Calculated properties

At the HSE06 level, elpasolite Rb2NaAlF6 (space group Fm-3m) shows a calculated max. energy gap near EF of 9.500 eV and a calculated E_gap (HOMO-LUMO) of 9.500 eV.
At the HLE16 level, monoclinic ordered MoS₁.₅Te₀.₅ (space group C2/m) shows a calculated max. energy gap near EF of 0.808 eV and a calculated E_gap (HOMO-LUMO) of 0.808 eV.
Measurements on Bi2O3 (P21/c) find a band gap of 2.8 eV (approximate). At the PBEsol level, orthorhombic Bi₂O₃ (bismuth oxide) (space group Pbcn) shows a calculated max. energy gap near EF of 1.998 eV and a calculated E_gap (HOMO-LUMO) of 1.998 eV.
At the HSE06+D3 level, monoclinic SnPtS₂Te₂ (space group Pm) shows a calculated max. energy gap near EF of 0.545 eV and a calculated E_gap (HOMO-LUMO) of 0.545 eV.
According to HSE06, a neutral hydrogen vacancy (V_H) (site 1 of 2) in alpha-CaB₂H₈ (space group Fddd) (cell size N_atoms = 44) has a calculated max. energy gap near EF of 2.930 eV, a calculated E_gap (HOMO-LUMO) of 2.582 eV and a net μ_spin per cell of 1 μ_B.
At the HSE06 level, PbGe4O9 (space group C2) shows a calculated max. energy gap near EF of 5.333 eV and a calculated E_gap (HOMO-LUMO) of 5.333 eV.
According to DD-r2SCANH, a neutral Se-on-Te antisite (site 1 of 3) in Pb6SSe2Te3 (space group P3m1) (36-atom cell) (remark: doubtful: the cells may differ in a second way, such as a distortion that only some of them made, so their differences needn't come from the stated change) has a calculated max. energy gap near EF of 1.013 eV and a calculated E_gap (HOMO-LUMO) of 1.013 eV.
Experiment gives undoped GeO2 (rutile, P42/mnm) a band gap of 4.68 eV. At the HSE06 level, a zinc dopant on a germanium site (Zn_Ge) in rutile germanium dioxide (space group P4₂/mnm) (1 of 16 replaced) (remark: doubtful: the moment doesn't fit the electron count, so bands are partly filled on this k-mesh) shows a calculated max. energy gap near EF of 2.847 eV, a calculated E_gap (HOMO-LUMO) of 0.000 eV, a net μ_spin per cell of 1.75 μ_B and a largest on-site spin moment of 0.206 μ_B.